DFT results

Task: estimate the DD-RSH-CAM with spin-orbit coupling result for CsNa₂PS₄ in Pmn2₁, No. 31.
Answer: computed lowest direct band-to-band transition energy minus band gap in DD-RSH-CAM 0.09 eV

Q: What does DFT (r2SCAN) give for BaAcPdAg in Amm2, No. 38?
A: The crystallographic density Dx is 7.57 g cm⁻³, the energy relative to competing phases is 85 meV/atom, the cohesive energy per atom is 3.60 eV per atom and the D(EF) is 0.69 per eV per atom.

Q: What does r2SCAN+rVV10 give for Rb2LiRhBr6 in P-3m1?
A: The crystallographic density Dx is 4.38 g cm⁻³, the energy relative to competing phases is -9 meV/atom and the cohesive energy per atom is 3.20 eV per atom.

Task: estimate the DFT (r2SCAN) result for SrCO3 in Ama2.
Answer: maximum electromechanical coupling coefficient k_t² 12.4 %, highest longitudinal piezoelectric charge constant 15.1 pC/N, highest longitudinal piezoelectric stress constant 0.96 C/m², piezoelectric voltage coefficient g33 along the direction of its maximum 154.7 mV m/N, hydrostatic piezoelectric coefficient dh 14.1 pC/N and maximum shear piezoelectric coefficient 18.6 pC/N